Simulation summary

Pt2Si3 [P63/mmc], Pb-on-Pt substitution, 1 in 12 by OFR2 => density of states within about 0.4 eV of the Fermi energy 0.300 states/eV per atom
Sc4MoAl3 [I4/mmm], Ti substituting for Sc, 12.5% Ti by TM (remark: doubtful: the average over energy may be far from the value at the Fermi level itself, and can even change the other way) => density of states within about 0.4 eV of the Fermi energy 0.529 states/eV per atom
MnFeCo3NiPd2 [C2/m] by PBEsol => density of states within about 0.4 eV of the Fermi energy 1.124 states/eV per atom, spin polarisation of the electronic states near the Fermi level -28.08 %, max. atomic spin moment m_s 3.109 μ_B, ΔE_mix vs. C2/m MnFeCo3Ni3 and C2/m MnFeCo3Pd3 11.14 meV/atom
tungsten diarsenide (WAs2) [C2/m], Pt-on-W substitution, 1 in 12 by HSE12 => density of states within about 0.4 eV of the Fermi energy 0.251 states/eV per atom
ScHf5N5 [P-1], S-on-N substitution (site 1 of 3), 1 in 15 by HSE06 => density of states within about 0.4 eV of the Fermi energy 0.271 states/eV per atom
Mg2Ni3As [P63/mmc], In-on-Mg substitution, 1 in 12 by AM05 => density of states within about 0.4 eV of the Fermi energy 0.528 states/eV per atom
ZrCuGaGe [P4/nmm], neutral H interstitial, 32-atom cell by LDA => density of states within about 0.4 eV of the Fermi energy 0.450 states/eV per atom
LaPt4Al3 [R-3m] by optB86b-vdW => density of states within about 0.4 eV of the Fermi energy 0.306 states/eV per atom
ScHfAg [Pnma] by OFR2 => density of states within about 0.4 eV of the Fermi energy 1.046 states/eV per atom
rock-salt NbC [Fm-3m], Ba substituting for Nb, 1 in 16 by LDA => density of states within about 0.4 eV of the Fermi energy 0.376 states/eV per atom
La2Y2O [P4/mmm], neutral Y self-interstitial, 30-atom cell by r2SCAN => density of states within about 0.4 eV of the Fermi energy 0.917 states/eV per atom
La4Ag3Cu [P4/mmm], Cd-on-Ag substitution (8-fold site), 1 in 12 by EV93 => density of states within about 0.4 eV of the Fermi energy 1.103 states/eV per atom
Ti7FeIn4N4 [P-6m2], far pair by rMS-RPBEl => density of states within about 0.4 eV of the Fermi energy 0.479 states/eV per atom, spin polarisation of the electronic states near the Fermi level -11.32 %, cell spin magnetic moment 5.386 μ_B, max. atomic spin moment m_s 2.609 μ_B
CaMgAl [P-62m], Cd-on-Al substitution (next to 6 Ca and 3 Mg), 1 in 9 by PBEsol => density of states within about 0.4 eV of the Fermi energy 0.641 states/eV per atom
CaLaPd5P2 [P4/mmm], Zr-on-La substitution, 1 in 4 by PBEsol => density of states within about 0.4 eV of the Fermi energy 0.303 states/eV per atom
Ba3Ge2Si2 [Immm], neutral Si vacancy, 35-atom cell by HSE06 => density of states within about 0.4 eV of the Fermi energy 0.339 states/eV per atom
ordered Hf1.5Zr1.5NbN4 [C2/m], neutral C interstitial, 48-atom cell by PBEsol (remark: doubtful: it relaxed to a cell whose proportions differ from the given one's by over 8%) => density of states within about 0.4 eV of the Fermi energy 0.309 states/eV per atom
ZrRuGe [Pnma] by MS-PBEl (remark: doubtful: the average over energy may be far from the value at the Fermi level itself, and can even change the other way) => density of states within about 0.4 eV of the Fermi energy 0.450 states/eV per atom
AlB2-type scandium diboride, Ru-on-Sc substitution, 1 in 8 by TM => density of states within about 0.4 eV of the Fermi energy 0.210 states/eV per atom
HfIrRhSn [I-4m2], Fe substituting for Ir, 20% Fe by r2SCAN+SOC (remark: doubtful: the average over energy may be far from the value at the Fermi level itself, and can even change the other way) => density of states within about 0.4 eV of the Fermi energy 0.309 states/eV per atom
Ba8Au2AgP [P2/m] by TM => density of states within about 0.4 eV of the Fermi energy 0.929 states/eV per atom
B20 PtAl, In-on-Pt substitution, 1 in 16 by HISS => density of states within about 0.4 eV of the Fermi energy 0.141 states/eV per atom
YZn12 [C2/m], Au-on-Zn substitution (site 3 of 3), 1 in 24 by r2SCAN+SOC => density of states within about 0.4 eV of the Fermi energy 0.221 states/eV per atom
Zr3PdCu2Al3 [P31m], neutral Cu-on-Al antisite, 27-atom cell by optB88-vdW => density of states within about 0.4 eV of the Fermi energy 0.688 states/eV per atom